Computed values

Ir (space group Fm3̄m, cubic), Pt on Ir's site at the 1/2⟨110⟩ edge dislocation, Burgers vector 1/2⟨110⟩, line along ⟨112⟩, glide plane (111), one defect per 9.4 Å of line by DFT-PBEsol => distance from Pt to its nearest atom (at the core) 2.64 Å, Löwdin charge of Pt (at the core) 0.25 e, distance of its best site from the core's centre 3.5 Å, excess Voronoi volume of its best site in the clean core 8.3 %